4H-SiC in P63mc, Pt on Si's site, on the hexagonal site of Si, net spin 0 μB at charge +2 and 1 μB at charge +1; hybrid DFT (HSE06); mass-weighted atomic displacement between the relaxed +2 and +1 charge states: 0.85 amu^½ Å; maximum atomic displacement between charge states +2 and +1: 0.09 Å
SiOCN glass (H atomic fraction 11%, model stoichiometry Si40O40N18C10H14), one NO molecule, at one cell's bottleneck, in a ring of 9 Si, 2 C, 4 N and 3 O atoms, centred 1.96 Å from the nearest atom of the undisturbed glass, closest contact N to H 2.33 Å; transition-state theory on r2SCAN+rVV10 (remark: not checked against measurements; the glass is a bond-switching model; the search can miss sites where the gas takes an electron or reacts; may hold only below about 10^5 Pa; uncertain by an order of magnitude or more; a real film may be far more permeable); log10 P at 25 °C for that cell (dilute-gas permeability P in mol/(m·s·Pa)): -28.9
the aqueous equilibrium [ZnF(H2O)5]⁺ ⇌ [ZnF(OH)(H2O)3] + H2O + H⁺; PBE0-D3(BJ)/SMD//B3LYP-D4 with no outer waters and a literature proton hydration energy (remark: the same calculation in ωB97M-V/SMD missed its lab check; the method's mean absolute error on like measurements is 4.1 log units); ionisation constant pKa at 25 °C: 9.6
substitutional Mo on the Ni site in amorphous Ni50Ta50, avg. over sites; PBEsol on r2SCAN geometries (remark: not checked against measurements; a learned potential made the glass; only 2 sites gave a value; sites were chosen for an easy hop of the host's atom); binding energy of the solute–V_Ni pair at neighbouring sites (positive = bound): 0.24 eV
gas-phase dissociative electron attachment e⁻ + Ni(dmap) → Ni + dmap⁻, dmap: 1-dimethylamino-2-propoxo; PBE0-D3(BJ)//ωB97X-D3(BJ) (remark: not checked against measurements; the double hybrid and the other functionals disagree); 0 K thermochemical threshold energy: 1.80 eV
freestanding corundum-type Ga2O3 (α phase, R-3c) nanosheet with (11-20) faces and a thickness of 6 cation layers, pristine surface, indexed using lattice parameters 5.0, 5.0 and 13.4 Å; r2SCAN+rVV10 (remark: not checked against measurements; the k-mesh can miss a band edge); average ionization potential of the two surfaces: 7.43 eV; χ (mean of both faces): 4.99 eV; calculated E_g (counting any surface states): 2.45 eV
ordered Hf0.5Zr0.5O2 in #7, zirconium–oxygen divacancy, polar orthorhombic phase, Hf and Zr in alternate (001) planes, charge -1, spin 1/2, on the O site with 1 Hf and 2 Zr at a mean 2.11 Å, about C1 symmetry, nucleus: O with 2 Hf at 2.09 Å, 1 O at 2.21 Å and 1 Zr at 2.73 Å, with the most spin; hybrid DFT (HSE06) (remark: this charge is never the stable one); ¹⁷O Fermi contact term: -44.3 MHz; ¹⁷O anisotropic hfi parameter (A∥ − a)/2: -110 MHz; ¹⁷O nuclear quadrupole coupling e²Qq/h: -11.4 MHz; asymmetry parameter of the electric-field-gradient (EFG) tensor: 0.24; ∫(ρ↑ − ρ↓) dV over the atom's Voronoi cell: 0.705 electrons; local s-channel spin population (PAW-sphere projection): 0.011 electrons
bilayer of α-In2Se3 (fourfold side up) on α-In2Se3 (fourfold side down) midway between AbBcA BaCcB and AbBcA CbAaC stacking, site letters run upward, cations lowercase and anions uppercase, doped between two symmetric gate electrodes, Fermi statistics at 300 K, nuclei fixed; DFT-LDA (remark: not checked against measurements); electronic free energy relative to AbBcA BaCcB stacking with 3×10¹³ electrons per cm²: 24.74 meV per unit cell
surface reaction SiIOCH(CH2N(CH3)2)(CH3)(ads) → dmap(ads) + SiI(ads) on Ni/Si-terminated NiSi(111), dmap: 1-dimethylamino-2-propoxide; harmonic transition-state theory on r2SCAN+rVV10//rev-vdW-DF2 (remark: the same calculation in rev-vdW-DF2 missed its lab check on barriers; close to its periodic image, so may depend on the cell's size; the barrier may be too low, as DFT didn't follow the whole path); log10(k_f/s⁻¹) at 200 °C: 11.9; log10(k_f/s⁻¹) at 300 °C: 12.0; log10(k_f/s⁻¹) at 400 °C: 12.0; log10 of the reverse reaction rate per site in s⁻¹ at unit coverages and 300 °C: 2.6
Mg single atom + V_Se(top) in free-standing InSe monolayer, adatom site after deposition from below; r2SCAN+rVV10; net Bader charge of Mg: 1.63 e; m_Hirshfeld(Mg): 0.00 Bohr magnetons; total spin moment of the cell: 0 Bohr magnetons; shortest Mg-Se distance: 2.46 Å
free-standing wz-AlN(10-10) (bulk space group P6_3mc, thickness of 6 cation layers), 2×1 slab, coverage of 2 HF per 31 Å² on each face; one-shot HSE06 on r2SCAN+rVV10 orbitals and geometries (remark: not checked against measurements; sensitive to the arrangement of H; the k-mesh can miss a band edge); E_ea relative to the bulk conduction-band edge (mean of both sides): 3.44 eV
amorphous InGaZnO4 (cooled at 3 K/ps), O atom (neighbours Ga at 1.82 Å (which has 4 O), Ga at 1.88 Å (4 O), In at 2.22 Å (6 O); 1.54 Å from the defect) at an O vacancy holding one H (charge +1; as H on metal; the missing O was bonded to 2 Ga and 1 Zn; nearest metals Ga at 1.8 Å, Ga at 2.0 Å, Zn at 2.7 Å, Zn at 2.9 Å and Zn at 3.2 Å); LAK ΔSCF on r2SCAN geometries (remark: not checked against measurements; a learned potential made the glass; without the cell's charged background, about 0.2 eV higher per unit of positive charge); O 1s XPS binding energy shift vs. the mean over O atoms in the defect-free film: 0.62 eV
decomposition of surface-bound CCHCHCHCO to surface-bound CCHCCHCO and hydrogen adatom on Co(0001); harmonic transition-state theory on RPBE//rev-vdW-DF2; log10(k_f/s⁻¹) at 200 °C: 7.2; log10(k_f/s⁻¹) at 300 °C: 8.2; log10(k_f/s⁻¹) at 400 °C: 9.0; log10 of the reverse reaction rate per site in s⁻¹ at unit coverages and 300 °C: 8.4
bulk crystalline MgF2 in P42/mnm, etch reaction MgF2(s) + DME(g) → MgF2(DME)(g) (DME = 1,2-dimethoxyethane); RPBE//r2SCAN+rVV10 (remark: only r2SCAN+rVV10 has a lab check's verdict); overall reaction energy per removed atom: 1.85 eV
the reaction IrCl(CO)3(g) + 1/2 SiH4(g) → Ir(s) + 1/2 SiCl2(g) + 3 CO(g) + H2(g); CCSD(T) with measured sublimation enthalpies; Δ_rH(298 K): 1.27 eV
(001) silicon with HfO2 over an interlayer of SiO2, model's only O atom bonded to three Hf in the amorphous SiO2 on the channel's lower face in a stack; PBEsol on HSE06 geometries (remark: atoms' shifts narrowly missed their lab check; one small model of the interface; includes this model's interface dipole); initial-state O 1s binding-energy shift (relative to the mean line inside the amorphous SiO2 on the channel's upper face): 0.01 eV